* Pd5AgP (#123): TASK (remark: not checked against measurements) ρ₀λ product along a (constant mean free path approximation) 13.5 ×10⁻¹⁶ Ω m², c-axis ρ₀λ figure of merit in the constant-mean-free-path approximation 12.8 ×10⁻¹⁶ Ω m², direction-averaged ρ₀λ product (constant mean free path approximation) 13.3 ×10⁻¹⁶ Ω m²
* Li2RhGa (#216), r2SCAN-optimized geometry: DFT-r2SCAN resistivity–mean free path product, constant-λ approximation 9.56 ×10⁻¹⁶ Ω m²
* Ba3Ga2Al3 (P63/mmc), r2SCAN structure: DFT-r2SCAN ρ₀λ product along a (constant mean free path approximation) 32.1 ×10⁻¹⁶ Ω m², c-axis ρ₀λ figure of merit in the constant-mean-free-path approximation 28.8 ×10⁻¹⁶ Ω m², resistivity × mean free path (constant MFP, based on direction-averaged conductivity) 30.9 ×10⁻¹⁶ Ω m²
* Heusler Pd2HfAl (#225): DFT-r2SCAN (remark: not checked against measurements; the lattice has imaginary phonons at 295 K in one or more functionals) resistivity–mean free path product, constant-λ approximation 11.1 ×10⁻¹⁶ Ω m²
* La3Sn5 (Cmcm), r2SCAN structure, axes b < a < c: LAK ρ₀λ product along a (constant mean free path approximation) 29.9 ×10⁻¹⁶ Ω m², ρ₀λ product along b (constant mean free path approximation) 32.4 ×10⁻¹⁶ Ω m², c-axis ρ₀λ figure of merit in the constant-mean-free-path approximation 21.8 ×10⁻¹⁶ Ω m², resistivity × mean free path (constant MFP, based on direction-averaged conductivity) 27.2 ×10⁻¹⁶ Ω m²
* Sc4Ir7Si6 (#229), r2SCAN-optimized geometry: DFT-PBEsol resistivity–mean free path product, constant-λ approximation 22.4 ×10⁻¹⁶ Ω m²
* YPd2Si2 (#139), r2SCAN-optimized geometry: DFT-PBEsol ρ₀λ product along a (constant mean free path approximation) 14.6 ×10⁻¹⁶ Ω m², c-axis ρ₀λ figure of merit in the constant-mean-free-path approximation 7.58 ×10⁻¹⁶ Ω m², resistivity × mean free path (constant MFP, based on direction-averaged conductivity) 11.2 ×10⁻¹⁶ Ω m²
* HfOs (#221), r2SCAN-optimized geometry: DFT-r2SCAN resistivity–mean free path product, constant-λ approximation 27.8 ×10⁻¹⁶ Ω m²
* CaCu2Si2 (#139): LAK (remark: not checked against measurements) ρ₀λ product along a (constant mean free path approximation) 14.1 ×10⁻¹⁶ Ω m², c-axis ρ₀λ figure of merit in the constant-mean-free-path approximation 10.1 ×10⁻¹⁶ Ω m², direction-averaged ρ₀λ product (constant mean free path approximation) 12.4 ×10⁻¹⁶ Ω m²
* Li5Ni3N3 (#189): DFT-r2SCAN (remark: not checked against measurements) ρ₀λ product along a (constant mean free path approximation) 208 ×10⁻¹⁶ Ω m², c-axis ρ₀λ figure of merit in the constant-mean-free-path approximation 3.97 ×10⁻¹⁶ Ω m², direction-averaged ρ₀λ product (constant mean free path approximation) 11.5 ×10⁻¹⁶ Ω m²
* Sc3GaC (#221), r2SCAN-optimized geometry: DFT-r2SCAN (remark: its Fermi surface is small, so slight doping could change this greatly) resistivity–mean free path product, constant-λ approximation 251 ×10⁻¹⁶ Ω m²
* ZrOsGe (#189), r2SCAN-optimized geometry: DFT-r2SCAN ρ₀λ product along a (constant mean free path approximation) 35.1 ×10⁻¹⁶ Ω m², c-axis ρ₀λ figure of merit in the constant-mean-free-path approximation 7.54 ×10⁻¹⁶ Ω m², resistivity × mean free path (constant MFP, based on direction-averaged conductivity) 15.8 ×10⁻¹⁶ Ω m²
* RbAu3Ga2 (#62), r2SCAN-optimized geometry with lattice parameters b < c < a: DFT-HSE06 ρ₀λ product along a (constant mean free path approximation) 35.3 ×10⁻¹⁶ Ω m², ρ₀λ product along b (constant mean free path approximation) 18.8 ×10⁻¹⁶ Ω m², c-axis ρ₀λ figure of merit in the constant-mean-free-path approximation 60.2 ×10⁻¹⁶ Ω m², resistivity × mean free path (constant MFP, based on direction-averaged conductivity) 30.6 ×10⁻¹⁶ Ω m²
* 1T-titanium diselenide (#164), r2SCAN-optimized geometry: DFT-r2SCAN (remark: without dispersion, so weakly bound layers or chains may lie too far apart; it has a gap, or nearly one, in some functional, so may be no metal; the lattice has imaginary phonons at 295 K in one or more functionals) ρ₀λ product along a (constant mean free path approximation) 64.5 ×10⁻¹⁶ Ω m², c-axis ρ₀λ figure of merit in the constant-mean-free-path approximation 430 ×10⁻¹⁶ Ω m², resistivity × mean free path (constant MFP, based on direction-averaged conductivity) 90.0 ×10⁻¹⁶ Ω m²
* NiPdP (P-62m), r2SCAN structure: DFT-HSE06 ρ₀λ product along a (constant mean free path approximation) 14.6 ×10⁻¹⁶ Ω m², c-axis ρ₀λ figure of merit in the constant-mean-free-path approximation 14.1 ×10⁻¹⁶ Ω m², resistivity × mean free path (constant MFP, based on direction-averaged conductivity) 14.4 ×10⁻¹⁶ Ω m²
* AuIn2 (Fm-3m), r2SCAN structure: LAK resistivity–mean free path product, constant-λ approximation 11.4 ×10⁻¹⁶ Ω m²
* La3Pt3Bi4 (#220), r2SCAN-optimized geometry: DFT-PBEsol (remark: without dispersion, so weakly bound layers or chains may lie too far apart) resistivity–mean free path product, constant-λ approximation 39.2 ×10⁻¹⁶ Ω m²
* YPdPb (#189), r2SCAN-optimized geometry: DFT-r2SCAN ρ₀λ product along a (constant mean free path approximation) 54.5 ×10⁻¹⁶ Ω m², c-axis ρ₀λ figure of merit in the constant-mean-free-path approximation 13.0 ×10⁻¹⁶ Ω m², resistivity × mean free path (constant MFP, based on direction-averaged conductivity) 26.4 ×10⁻¹⁶ Ω m²
* Ni2HfGa (#225), r2SCAN-optimized geometry: DFT-HSE06 resistivity–mean free path product, constant-λ approximation 11.5 ×10⁻¹⁶ Ω m²
* Li2IrIn (#216): RPBE (remark: not checked against measurements) resistivity–mean free path product, constant-λ approximation 12.1 ×10⁻¹⁶ Ω m²
* naldrettite (Pd2Sb), after r2SCAN structural relaxation, unit cell with a < c < b: DFT-HSE06 ρ₀λ product along a (constant mean free path approximation) 26.8 ×10⁻¹⁶ Ω m², ρ₀λ product along b (constant mean free path approximation) 29.4 ×10⁻¹⁶ Ω m², c-axis ρ₀λ figure of merit in the constant-mean-free-path approximation 32.5 ×10⁻¹⁶ Ω m², resistivity × mean free path (constant MFP, based on direction-averaged conductivity) 29.4 ×10⁻¹⁶ Ω m²
* Pd3Bi (#51), crystal structure from r²SCAN, lattice constants ordered c < b < a: DFT-PBEsol ρ₀λ product along a (constant mean free path approximation) 21.8 ×10⁻¹⁶ Ω m², ρ₀λ product along b (constant mean free path approximation) 28.0 ×10⁻¹⁶ Ω m², c-axis ρ₀λ figure of merit in the constant-mean-free-path approximation 14.9 ×10⁻¹⁶ Ω m², resistivity × mean free path (constant MFP, based on direction-averaged conductivity) 20.2 ×10⁻¹⁶ Ω m²
* Au (Fm-3m): TASK (remark: not checked against measurements) resistivity–mean free path product, constant-λ approximation 8.50 ×10⁻¹⁶ Ω m²
* antiperovskite La3AlC, r2SCAN-optimized geometry: r2SCAN+SOC resistivity–mean free path product, constant-λ approximation 36.9 ×10⁻¹⁶ Ω m²